First-principles data

Within PET-OMat-S (machine-learned potential), V3WAl2C2 in P3m1 is found to have a min. optical phonon freq. at Γ (imag. as negative) of 84.54 cm^-1.
Within PBEsol+SOC, Zn₂Pt in P3̄m1 is found to have a min. optical phonon freq. at Γ (imag. as negative) of 82.04 cm^-1.